Simulation summary

formula, space group, system, theory, remark, work function [eV]
Nb4SiBi2, -, "(100) film, about 10 Å thick (on the ordered crystal's own axes), with V for the outermost Nb", HSE03, doubtful, 4.64
(10-10)-oriented hexagonal HfNiAl surface, "P-62m, hexagonal", 11.8 Å thick layer, r²SCAN, -, 3.96
Co2Fe, I4/mcm, "(101) surface, 3.4 Å film", GGA-PBEsol, -, 4.37
(110)-oriented tetragonal Pd4AuZn5 surface, "P4/mmm, tetragonal", 6.1 Å thick layer, GGA-PBEsol, -, 4.65
WRh8, I4/mmm, "(100) surface, 8.1 Å film", GAM, -, 4.30
(10-10)-oriented hexagonal PdNi5 surface, "P-62m, hexagonal", 7.5 Å thick layer, LDA, -, 4.46
YSc2N, R-3m, "(11-20) surface, 6.5 Å film", GGA-PBEsol, -, 3.10
(110)-oriented tetragonal Zr3TiRh4 surface, "P4/mmm, tetragonal", 8.8 Å thick layer, GGA-PBEsol, -, 4.01
CrIrNi, -, "(010) thin film, roughly 8 angstroms thick, using the ordered phase's crystallographic axes, outermost chromium atoms replaced by manganese", MS1, doubtful, 5.00
(10-10)-oriented hexagonal CaMgAl surface, "P-62m, hexagonal", 20.3 Å thick layer, SG4, -, 3.01
(001)-oriented cubic Co4GaSe8 surface, "F-43m, cubic", 5.0 Å thick layer, vdW-DF3-opt1, -, 5.18
Y3ScIn4, -, "(110) thin film, ~10 Å thick, outermost In replaced by Ga", GGA-PBEsol, -, 3.49
Fe4CoPt2Ni, P4mm, "(110) surface, 5.7 Å film", HSE, -, 4.74
RuB, P63/mmc, "(10-10) surface, 4.9 Å film", HSE, -, 5.28
(100)-oriented orthorhombic Ti2Cu3Al surface, "Cmmm, orthorhombic", 8.3 Å thick layer, GGA-PBEsol, -, 4.32
(100)-oriented tetragonal CaIrSn3 surface, "I4mm, tetragonal", 7.1 Å thick layer, LDA, "doubtful: the cells may differ in a second way, such as a distortion that only some of them made, so their differences needn't come from the stated change", 4.07